Computed values

Crystal & Symmetry & Method & Result \\
\hline
K$_3$BiPu$_2$S$_6$ & C2/m & r2SCAN+rVV10 & mean Bader basin volume (K) 20.9 Å³; mean Bader basin volume (Bi) 22.3 Å³; mean Bader basin volume (Pu) 20.8 Å³; mean Bader basin volume (S) 32.5 Å³ \\
Zr$_2$PdZn$_{16}$ & R3m & DFT (r2SCAN) & mean Bader basin volume (Zr) 16.6 Å³; mean Bader basin volume (Pd) 18.3 Å³; mean Bader basin volume (Zn) 14.2 Å³ \\
Sr$_2$Rh$_2$Sn & Fdd2 & DFT (r2SCAN) & mean Bader basin volume (Sr) 20.1 Å³; mean Bader basin volume (Rh) 28.4 Å³; mean Bader basin volume (Sn) 28.2 Å³ \\
KTl$_2$SbI$_6$ & R3 & r2SCAN+rVV10 & mean Bader basin volume (K) 22.2 Å³; mean Bader basin volume (Tl) 35.3 Å³; mean Bader basin volume (Sb) 23.1 Å³; mean Bader basin volume (I) 52.8 Å³ \\